Computed values

| compound | symmetry | experiment | theory | remark | formation energy [eV per atom] |
|---|---|---|---|---|---|
| Au2BaSi | Pmmn, #59 | - | DFT-PBEsol | - | -0.48 |
| AlGaInSc | Pmmm, #47 | - | PET-MAD-S 1.6 (machine-learned potential) | - | -0.43 |
| MgZnSSe | Cc | - | DFT (LDA) | - | -1.04 |
| In2Fe2LaB | P4/mmm, #123 | - | DFT-PBEsol | - | -0.18 |
| SrBaSe2O8 | P-3m1, #164 | - | r2SCAN+D3(BJ)-ATM | - | -1.83 |
| Ge3Si2 | I41/amd | - | MS2 | doubtful: it includes the strain energy of another functional's geometry | 0.02 |
| Mo3NbTa | I4mm, #107 | - | LAK | - | -0.15 |
| AlPdTiLi | F-43m, #216 | - | PET-MAD-S 1.6+D3(BJ) (machine-learned potential) | - | -0.58 |
| ScKRbF5 | Pmmm, #47 | - | AM05 | doubtful: it includes the strain energy of another functional's geometry | -3.32 |
| MgZn2Hg3S5Se | Cm | - | DFT-PBEsol | - | -0.58 |
| Al2AgNiRu | I4mm, #107 | - | DFT-r2SCAN | - | -0.44 |
| AuNa2RbO2 | Pnnm, #58 | - | DFT-PBEsol | - | -1.07 |
| Ba3ZnN2O | P4/mmm | - | DFT (LDA) | - | -1.51 |
| Sc4CSe3 | Cmmm, #65 | - | TM | - | -1.49 |
| Au3Ag3Pt2 | Fmmm, #69 | - | DFT-PBEsol | - | -0.01 |
| Al2Zr3Sc | P-4m2, #115 | - | revTPSS | doubtful: it includes the strain energy of another functional's geometry | -0.21 |
| CuPdSr2As2 | P-6m2, #187 | - | WC | - | -0.90 |
| CdBa2O3 | Immm, #71 | - | MACE-MPA-0 (machine-learned potential) | - | -2.06 |
| InHg2AgTe2Se2 | Fmm2, #42 | - | DFT-PBEsol | - | -0.23 |
| Cs2SrCaI6 | Fm-3m | - | DFT-PBEsol | - | -1.79 |
| ZnPdRhGe | P4mm, #99 | - | DFT-PBEsol | - | -0.45 |
| AlReGe | P4/nmm, #129 | - | DFT (LDA) | doubtful: it includes the strain energy of another functional's geometry | -0.23 |
| SnCuLu | P63mc, #186 | - | DFT-HSE06 | - | -0.65 |
| V5NbHf2S12 | P1, #1 | - | r2SCAN-L | doubtful: it includes the strain energy of another functional's geometry | -1.12 |
| Zr3SiO8 | I-42m, #121 | - | RPA@r2SCAN | - | -3.51 |
| PdPtSi | F-43m, #216 | - | RPA@r2SCAN | - | -0.62 |
| Ga3PtTa2 | R-3m, #166 | - | DFT (LDA) | doubtful: it includes the strain energy of another functional's geometry | -0.36 |
| RhNb | P21/m, #11 | - | DFT-HSE06 | doubtful: it includes the strain energy of another functional's geometry | -0.57 |
| SrN3I | P21/m | - | r2SCAN+D3(BJ) | - | -0.81 |
| InCdRhIr | F-43m, #216 | - | DFT-HSE06 | - | -0.27 |
| CuAgZnGeS4 | I-4 | - | PBEsol+D3(BJ) | - | -0.50 |
| SrCO3 | R3m | SrCO3 (Pnma): formation enthalpy -1218.4 kJ/mol, or -2.5255 eV/atom (298 K) | DFT (LDA) | doubtful: it includes the strain energy of another functional's geometry | -2.54 |